DFT results

Q: What does vdW-DF-cx give for Ge2 Sb1 Sc1 Te5 in P3m1?
A: The electron effective mass is 0.27 electron masses.

Q: What does LDA (VWN) give for Hf2ZrO6 in P-3m1?
A: The electron effective mass is 0.95 electron masses.

Task: estimate the r²SCAN result for Hf1 O6 Sr2 Zr1 in P2$_{1}$/c ((001)-plane biaxial strain: +2.4%).
Answer: electron effective mass 0.63 electron masses

Task: estimate the revTPSS result for BaSrTi2O6 in Pm (-1.5% uniaxial strain along [100]).
Answer: electron effective mass 0.69 electron masses

Q: What does GGA-PBEsol give for O6 Pb1 Sn2 Zr1 in Fm-3m?
A: The electron effective mass is 0.25 electron masses.

Task: estimate the mBJ result for ScInGa2O6 in P3m1 (+1% biaxial strain in the (0001) plane).
Answer: electron effective mass 0.36 electron masses

Q: What does GGA-PBE give for Ge3 N4 in I-43d ((110)-plane biaxial strain: -1.5%)?
A: The electron effective mass is 0.21 electron masses.

Q: What does GGA-PBEsol give for O4 Ta1 Y1 in P-4m2 (at a pressure of 4.5 GPa) (remark: doubtful)?
A: The electron effective mass is 0.64 electron masses.

Q: What does GGA-PBE give for CaC2-type BaO$_{2}$?
A: The electron effective mass is 0.59 electron masses.

Task: estimate the r²SCAN result for Al1 La1 O8 Ta2 in C2 ((100)-plane biaxial strain: +2%).
Answer: electron effective mass 1.20 electron masses

Task: estimate the optB88-vdW result for Al1 Ga2 N3 in Immm (ε_[001] = +1%, uniaxial) (remark: doubtful).
Answer: electron effective mass 0.28 electron masses

Q: What does GGA-PBE give for O5 Ta2 in Pmmn (ε_[001] = +1.5%, uniaxial)?
A: The electron effective mass is 0.47 electron masses.

Task: estimate the GLLB-SC result for Ca1 Se1 Te1 Zn1 in R3m.
Answer: electron effective mass 0.15 electron masses

Task: estimate the GGA-PBE result for tetragonal LaNbO$_{4}$ ((001)-plane biaxial strain: -0.75%) (remark: doubtful).
Answer: electron effective mass 3.53 electron masses

Q: What does PW91 give for Ga1 La1 N3 Sc1 in P3m1?
A: The electron effective mass is 0.42 electron masses.

Q: What does GGA-PBE give for α-TeVO$_{4}$?
A: The electron effective mass is 2.45 electron masses.